Simulation summary

Within N12, Lu2Ga2P2SbAs in P2 is found to have a formation energy per atom of -0.42 eV/atom. AgInTeSe in I212121 was studied in r2SCAN+D3(BJ), where its formation energy per atom equals -0.41 eV/atom. Within r²SCAN, Zr2Rh6B in Fm-3m is found to have a formation energy per atom of -0.89 eV/atom. Within PBEsol+D3(BJ), CdHgSTe in Pmm2 (remark: doubtful: it includes the strain energy of another functional's geometry) is found to have a formation energy per atom of -0.31 eV/atom.